Computed values

dielectric-dependent PBE0 run on a-Si₀.₆Sr₀.₄O₀.₉₇N₀.₄₂/4H-SiC interface (remark: a learned potential made the glass) finished: calculated insulator gap = 5.826 eV
dielectric-dependent PBE0 run on a-Si₀.₉Er₀.₁O₁.₆₇N₀.₁₉/GaN interface (remark: a learned potential made the glass; 4f levels left out) finished: calculated insulator gap = 7.741 eV